First-principles data

1. Ba₃Ca₂Si₂N₆ in C2/c: DFT-r2SCAN stiffness coefficient c11 164 GPa, stiffness coefficient c12 70.6 GPa, stiffness coefficient c13 45.0 GPa, stiffness coefficient c22 108 GPa, stiffness coefficient c23 57.9 GPa, stiffness coefficient c33 138 GPa
2. Ac6ReO12 in R-3: DFT-r2SCAN abs(m_spin) on Re (SOC) 0.41 Bohr magnetons, net spin moment μS from a spin-orbit calculation 0.88 μB per formula unit
3. Ni₁₃Al₂ in P1̄: DFT-r2SCAN mean Bader atomic volume of nickel 11.7 Å³, mean Bader atomic volume of aluminum 5.0 Å³
4. Y₃Pd₃Ga₂ in Cmcm: DFT-r2SCAN electronic density of states at the Fermi level N(EF) 0.73 per eV per atom
5. Sc₄GeCAs in I4mm: DFT-r2SCAN ωp 2.44 eV, rms electron group velocity at EF 2.59 ×10⁵ m/s, resistivity–mean free path product (ρλ) 23.3 ×10⁻¹⁶ Ω m², minimum unscreened plasma frequency 2.42 eV, maximum plasma energy ħω_p 2.48 eV, product of bulk resistivity and mean free path (ρ0λ) along the optimal axis 21.9 ×10⁻¹⁶ Ω m²
6. C14H15NO5S in Cc: r²SCAN+rVV10 formation energy relative to the convex hull 206 meV per atom, atomization energy per atom 4.89 eV per atom, density ρ 1.61 g/cm3
7. C₈H₁₂CoN₂O₄S in Pmc2₁: r²SCAN+rVV10 average QTAIM charge of N -1.15 e, average QTAIM charge of H 0.17 e, average QTAIM charge of Co 1.38 e, average QTAIM charge of C 0.05 e, average QTAIM charge of O -1.41 e, average QTAIM charge of S 4.05 e
8. Al in Pm-3n: DFT-r2SCAN small-sphere absorption in water over the 400–700 nm range 2.1 μm²/μm³, small-sphere absorption in water over the 700–1350 nm range 0.51 μm²/μm³
9. MgGa₂Ge in P4/mmm: DFT-r2SCAN spectral width of the hyperbolic regime 0.00 eV, average interband dielectric loss factor ε″ over the 800–2500 nm band 55
10. CsLiY2S4 in Cmcm: r²SCAN+rVV10 formation energy relative to the convex hull 14 meV per atom, atomization energy per atom 5.07 eV per atom, density ρ 3.78 g/cm3
11. K₃PdH₃ in P4₂/mnm: r²SCAN + SOC spin-orbit-induced spin splitting in the valence band 0.00 meV, valence-band spin-splitting coefficient α 0.00 eV Å, conduction-band spin splitting 0.00 meV, coefficient α of the linear-in-k spin splitting in the conduction band 0.00 eV Å
12. shandite-type Ni₃Pb₂Se₂ in R3̄m: DFT-r2SCAN mean Bader atomic volume of nickel 13.0 Å³, mean Bader atomic volume of lead 23.4 Å³, mean Bader atomic volume of selenium 23.2 Å³
13. Mg₁₄InBi in P6̄m2: DFT-r2SCAN mean Bader atomic volume of magnesium 13.9 Å³, mean Bader atomic volume of indium 54.1 Å³, mean Bader atomic volume of bismuth 52.5 Å³
14. Ba₂Sm₂Fe₄O₁₁ in Cmmm: DFT-HSE06 (remark: 4f levels left out) theoretical electronic band gap 3.37 eV
15. AgNiCrF₆ in P3̄1c: r²SCAN+U m(Ni) -1.75 Bohr magnetons, m(Cr) 2.42 Bohr magnetons
16. Ag₂HgSiTeSe₃ in Cm: r²SCAN+rVV10 shifted to the HSE06 gap refractive index nb at 589 nm 3.08, refractive index n for 589 nm light polarised at 49° to the c axis 3.23, refractive index at 589 nm for light polarized at 15° to a 3.49
17. Ca₂Pt₄InAl₃ in P4̄m2: DFT-r2SCAN small-sphere absorption in water over the 400–700 nm range 30 μm²/μm³, small-sphere absorption in water over the 700–1350 nm range 3.9 μm²/μm³
18. C₂₂H₁₇As in P2₁: r²SCAN+rVV10 shifted to the HSE06 gap refractive index at 589 nm for light polarized at 11° to a 1.84, refractive index nb at 589 nm 2.04, refractive index n for 589 nm light polarised at 36° to the c axis 2.71
19. BaMg₄Si₂ in Cmmm: DFT-r2SCAN reflectance at a wavelength of 450 nm 61 %, reflectance at a wavelength of 550 nm 58 %, reflectance at a wavelength of 633 nm 57 %, reflectance at a wavelength of 650 nm 55 %
20. MnRuGe in P6̄2m: DFT-r2SCAN 3d-projected local density of states at the Fermi level per eV per manganese atom 0.19, 4d-projected local density of states at the Fermi level per eV per ruthenium atom 0.49, 4s-projected local density of states at the Fermi level per eV per germanium atom 0.044, 4p-projected local density of states at the Fermi level per eV per germanium atom 0.18
21. SrZn(OH)₄·H₂O in P1̄: DFT-r2SCAN average QTAIM charge of Sr 1.68 e, average QTAIM charge of Zn 1.31 e, average QTAIM charge of O -1.30 e, average QTAIM charge of H 0.59 e
22. Cu₂MgO₄ in R3m: DFT-HSE06 theoretical electronic band gap 0.89 eV
23. La₄N₂BrCl in P6̄m2: DFT-r2SCAN visible light transmittance of a 10 nm film 67 %, spectral width of the hyperbolic regime 0.00 eV, average interband dielectric loss factor ε″ over the 800–2500 nm band 25
24. SrYCuSe3 in Pnma: r²SCAN + SOC spin-orbit-induced spin splitting in the valence band 0.00 meV, valence-band spin-splitting coefficient α 0.00 eV Å, conduction-band spin splitting 0.00 meV, coefficient α of the linear-in-k spin splitting in the conduction band 0.00 eV Å
25. C₁₃H₁₆N₂O₂S in P1̄: r²SCAN+rVV10 stiffness coefficient c24 2.2 GPa, stiffness coefficient c25 -4.0 GPa, stiffness coefficient c26 -0.8 GPa, stiffness coefficient c34 7.9 GPa, stiffness coefficient c35 -22.5 GPa, stiffness coefficient c36 -3.6 GPa
26. La₅AuGa₄Al₁₅ in I4mm: DFT-r2SCAN bulk modulus B0 79 GPa
27. YbAlB₄ in Cmmm: DFT-r2SCAN ωp 3.22 eV, rms electron group velocity at EF 3.60 ×10⁵ m/s, resistivity–mean free path product (ρλ) 19.0 ×10⁻¹⁶ Ω m², minimum unscreened plasma frequency 2.21 eV, maximum plasma energy ħω_p 4.42 eV, product of bulk resistivity and mean free path (ρ0λ) along the optimal axis 11.0 ×10⁻¹⁶ Ω m²
28. C₁₆H₁₆ClNO₂ in P1̄: r²SCAN+rVV10 theoretical electronic band gap 2.81 eV
29. GaAs in P42/mnm: r²SCAN+rVV10 conduction-band effective mass 0.23 m_0 [experiment: GaAs (phase not stated): electron mass 0.067 m_e (zone centre)]
30. Na₅TlS₄ in P2₁/m: DFT-r2SCAN average QTAIM charge of Na 0.85 e, average QTAIM charge of Tl 0.85 e, average QTAIM charge of S -1.27 e
31. Ba₂HfVO₆ in I4/mmm: DFT-HSE06 theoretical smallest direct band-gap energy Eg,dir 2.30 eV, theoretical energy gap including spin-orbit interaction 2.30 eV
32. ZrNi₄B₄ in P4₂/nmc: DFT-r2SCAN mean Bader atomic volume of zirconium 12.3 Å³, mean Bader atomic volume of nickel 10.1 Å³, mean Bader atomic volume of boron 7.9 Å³